First-principles data

Y4Au3Li (P4/mmm); PET-OMat-S (machine-learned potential); lowest q = 0 optical phonon frequency ν_opt (minus sign if imaginary): 34.82 cm^-1